orthorhombic calcium titanate (space group Pnma), conduction electrons by r²SCAN with spin–orbit coupling => Seebeck coefficient at 900 K (doping 1e+18 per cm³) -784 μV/K, Seebeck coefficient at 900 K (doping 1e+19 per cm³) -586 μV/K, Seebeck coefficient at 900 K (doping 1e+20 per cm³) -388 μV/K, Seebeck coefficient at 900 K (doping 1e+21 per cm³) -195 μV/K
Mg2Ge3O8 (space group C2/m), electrons by HSE06 with spin–orbit coupling => Seebeck coefficient at 900 K (doping 1e+18 per cm³) -502 μV/K, Seebeck coefficient at 900 K (doping 1e+19 per cm³) -306 μV/K, Seebeck coefficient at 900 K (doping 1e+20 per cm³) -130 μV/K
La2Ru3Ge5 (space group Ibam), holes by r²SCAN with spin–orbit coupling (remark: The undoped crystal's own electrons and holes change the coefficient by 10 μV/K or more up to 10²¹ per cm³ at 300 K, up to 10²¹ at 600 K and up to 10²¹ at 900 K, and the second set's often at heavier doping and lower temperature too. Those values hang on the overlap, and on giving electrons and holes the same relaxation time. HSE06 gives these bands no gap) => Seebeck coefficient at 900 K (doping 1e+18 per cm³) 1 μV/K, Seebeck coefficient at 900 K (doping 1e+19 per cm³) 1 μV/K, Seebeck coefficient at 900 K (doping 1e+20 per cm³) 3 μV/K, Seebeck coefficient at 900 K (doping 1e+21 per cm³) 13 μV/K
cubic yttrium oxyfluoride (space group F-43m), conduction electrons by r²SCAN with spin–orbit coupling => Seebeck coefficient at 900 K (doping 1e+18 per cm³) -831 μV/K, Seebeck coefficient at 900 K (doping 1e+19 per cm³) -633 μV/K, Seebeck coefficient at 900 K (doping 1e+20 per cm³) -435 μV/K, Seebeck coefficient at 900 K (doping 1e+21 per cm³) -243 μV/K
pyrochlore yttrium pyrogermanate, conduction electrons by r²SCAN with spin–orbit coupling => Seebeck coefficient at 900 K (doping 1e+18 per cm³) -500 μV/K, Seebeck coefficient at 900 K (doping 1e+19 per cm³) -304 μV/K, Seebeck coefficient at 900 K (doping 1e+20 per cm³) -130 μV/K
KAlH4P4O14 (space group P-1), electrons by HSE06 with spin–orbit coupling => Seebeck coefficient at 900 K (doping 1e+18 per cm³) -552 μV/K, Seebeck coefficient at 900 K (doping 1e+19 per cm³) -355 μV/K, Seebeck coefficient at 900 K (doping 1e+20 per cm³) -170 μV/K
YAgOTe (space group P4/nmm), holes by HSE06 with spin–orbit coupling => Seebeck coefficient at 900 K (doping 1e+18 per cm³) 712 μV/K, Seebeck coefficient at 900 K (doping 1e+19 per cm³) 515 μV/K, Seebeck coefficient at 900 K (doping 1e+20 per cm³) 324 μV/K, Seebeck coefficient at 900 K (doping 1e+21 per cm³) 147 μV/K
Cs2KAl3F12 (space group R-3m), holes by HSE06 with spin–orbit coupling (remark: The holes are so heavy that they may hop rather than move in bands, which the calculation assumes) => Seebeck coefficient at 900 K (doping 1e+18 per cm³) 926 μV/K, Seebeck coefficient at 900 K (doping 1e+19 per cm³) 727 μV/K, Seebeck coefficient at 900 K (doping 1e+20 per cm³) 529 μV/K, Seebeck coefficient at 900 K (doping 1e+21 per cm³) 330 μV/K
Na3As-type lithium phosphide, conduction electrons by r²SCAN with spin–orbit coupling => Seebeck coefficient at 900 K (doping 1e+18 per cm³) -542 μV/K, Seebeck coefficient at 900 K (doping 1e+19 per cm³) -352 μV/K, Seebeck coefficient at 900 K (doping 1e+20 per cm³) -168 μV/K
chalcopyrite LiInSe2 (space group I-42d), holes by HSE06 with spin–orbit coupling => Seebeck coefficient at 900 K (doping 1e+18 per cm³) 700 μV/K, Seebeck coefficient at 900 K (doping 1e+19 per cm³) 502 μV/K, Seebeck coefficient at 900 K (doping 1e+20 per cm³) 308 μV/K, Seebeck coefficient at 900 K (doping 1e+21 per cm³) 138 μV/K
YAuO3 (space group Pbcm), conduction electrons by HSE06 with spin–orbit coupling => Seebeck coefficient at 900 K (doping 1e+18 per cm³) -824 μV/K, Seebeck coefficient at 900 K (doping 1e+19 per cm³) -625 μV/K, Seebeck coefficient at 900 K (doping 1e+20 per cm³) -427 μV/K, Seebeck coefficient at 900 K (doping 1e+21 per cm³) -229 μV/K
ordered BeTe0.6Se0.4 (space group I-4m2), holes by HSE06 with spin–orbit coupling => Seebeck coefficient at 900 K (doping 1e+18 per cm³) 594 μV/K, Seebeck coefficient at 900 K (doping 1e+19 per cm³) 398 μV/K, Seebeck coefficient at 900 K (doping 1e+20 per cm³) 223 μV/K, Seebeck coefficient at 900 K (doping 1e+21 per cm³) 89 μV/K
AgZnPS4 (space group Pna21), holes by HSE06 with spin–orbit coupling => Seebeck coefficient at 900 K (doping 1e+18 per cm³) 731 μV/K, Seebeck coefficient at 900 K (doping 1e+19 per cm³) 533 μV/K, Seebeck coefficient at 900 K (doping 1e+20 per cm³) 338 μV/K, Seebeck coefficient at 900 K (doping 1e+21 per cm³) 160 μV/K
SrB2S4 (space group P21/c), holes by HSE06 with spin–orbit coupling => Seebeck coefficient at 900 K (doping 1e+18 per cm³) 731 μV/K, Seebeck coefficient at 900 K (doping 1e+19 per cm³) 532 μV/K, Seebeck coefficient at 900 K (doping 1e+20 per cm³) 334 μV/K, Seebeck coefficient at 900 K (doping 1e+21 per cm³) 132 μV/K
molybdenum trioxide (space group P4/nmm), conduction electrons by r²SCAN with spin–orbit coupling (remark: The undoped crystal's own electrons and holes change the coefficient by 10 μV/K or more up to 10¹⁹ per cm³ at 300 K, up to 10²⁰ at 600 K and up to 10²⁰ at 900 K, and the second set's often at heavier doping and lower temperature too. Those values hang on the gap, and on giving electrons and holes the same relaxation time. r2SCAN usually makes a gap too narrow. HSE06 gives these bands a gap of 0.82 eV) => Seebeck coefficient at 900 K (doping 1e+18 per cm³) -100 μV/K, Seebeck coefficient at 900 K (doping 1e+19 per cm³) -102 μV/K, Seebeck coefficient at 900 K (doping 1e+20 per cm³) -113 μV/K, Seebeck coefficient at 900 K (doping 1e+21 per cm³) -40 μV/K
Nb3S5 (space group P1), holes by r²SCAN with spin–orbit coupling (remark: The undoped crystal's own electrons and holes change the coefficient by 10 μV/K or more up to 10²⁰ per cm³ at 300 K, up to 10²⁰ at 600 K and up to 10²⁰ at 900 K, and the second set's often at heavier doping and lower temperature too. Those values hang on the overlap, and on giving electrons and holes the same relaxation time. r2SCAN can close a real gap. HSE06 gives these bands no gap) => Seebeck coefficient at 900 K (doping 1e+18 per cm³) 77 μV/K, Seebeck coefficient at 900 K (doping 1e+19 per cm³) 77 μV/K, Seebeck coefficient at 900 K (doping 1e+20 per cm³) 78 μV/K, Seebeck coefficient at 900 K (doping 1e+21 per cm³) 55 μV/K
SrV2F12 (space group P-4m2), holes by HSE06 with spin–orbit coupling (remark: The holes are so heavy that they may hop rather than move in bands, which the calculation assumes) => Seebeck coefficient at 900 K (doping 1e+18 per cm³) 960 μV/K, Seebeck coefficient at 900 K (doping 1e+19 per cm³) 763 μV/K, Seebeck coefficient at 900 K (doping 1e+20 per cm³) 564 μV/K, Seebeck coefficient at 900 K (doping 1e+21 per cm³) 368 μV/K
ZnGaON (space group Pca21), conduction electrons by HSE06 with spin–orbit coupling => Seebeck coefficient at 900 K (doping 1e+18 per cm³) -445 μV/K, Seebeck coefficient at 900 K (doping 1e+19 per cm³) -252 μV/K, Seebeck coefficient at 900 K (doping 1e+20 per cm³) -95 μV/K
NaAu(IO3)4 (space group P1), holes by r²SCAN with spin–orbit coupling (remark: The holes are so heavy that they may hop rather than move in bands, which the calculation assumes) => Seebeck coefficient at 900 K (doping 1e+18 per cm³) 817 μV/K, Seebeck coefficient at 900 K (doping 1e+19 per cm³) 619 μV/K, Seebeck coefficient at 900 K (doping 1e+20 per cm³) 420 μV/K, Seebeck coefficient at 900 K (doping 1e+21 per cm³) 222 μV/K
Ba3SrTa2O9 (space group P-3m1), holes by r²SCAN with spin–orbit coupling => Seebeck coefficient at 900 K (doping 1e+18 per cm³) 858 μV/K, Seebeck coefficient at 900 K (doping 1e+19 per cm³) 660 μV/K, Seebeck coefficient at 900 K (doping 1e+20 per cm³) 462 μV/K, Seebeck coefficient at 900 K (doping 1e+21 per cm³) 263 μV/K
SnAs4Se7 (space group P-3m1), holes by HSE06 with spin–orbit coupling => Seebeck coefficient at 900 K (doping 1e+18 per cm³) -96 μV/K, Seebeck coefficient at 900 K (doping 1e+19 per cm³) 112 μV/K, Seebeck coefficient at 900 K (doping 1e+20 per cm³) 243 μV/K, Seebeck coefficient at 900 K (doping 1e+21 per cm³) 102 μV/K
Ag2CuPTe4 (space group I-4), conduction electrons by HSE06 with spin–orbit coupling => Seebeck coefficient at 900 K (doping 1e+18 per cm³) 20 μV/K, Seebeck coefficient at 900 K (doping 1e+19 per cm³) -197 μV/K, Seebeck coefficient at 900 K (doping 1e+20 per cm³) -219 μV/K, Seebeck coefficient at 900 K (doping 1e+21 per cm³) -91 μV/K
ZnSeO3·H2O (space group P21/c), conduction electrons by HSE06 with spin–orbit coupling => Seebeck coefficient at 900 K (doping 1e+18 per cm³) -825 μV/K, Seebeck coefficient at 900 K (doping 1e+19 per cm³) -627 μV/K, Seebeck coefficient at 900 K (doping 1e+20 per cm³) -428 μV/K, Seebeck coefficient at 900 K (doping 1e+21 per cm³) -230 μV/K
KSrNb2O6F (space group Immm), electrons by r²SCAN with spin–orbit coupling => Seebeck coefficient at 900 K (doping 1e+18 per cm³) -636 μV/K, Seebeck coefficient at 900 K (doping 1e+19 per cm³) -437 μV/K, Seebeck coefficient at 900 K (doping 1e+20 per cm³) -240 μV/K, Seebeck coefficient at 900 K (doping 1e+21 per cm³) -63 μV/K